Simulation summary

With DD-RSH-CAM, we obtain for an Ir dopant on a Hf site in monoclinic HfO2 a nearest-neighbour Ir–O distance, charge state +3 of 1.89 Å, an off-center displacement of Ir (charge state +3) of 0.12 Å, a nearest-neighbour Ir–O distance, charge state +2 of 1.84 Å, an off-center displacement of Ir (charge state +2) of 0.28 Å, a nearest-neighbour Ir–O distance, charge state +1 of 1.89 Å and an off-center displacement of Ir (charge state +1) of 0.22 Å.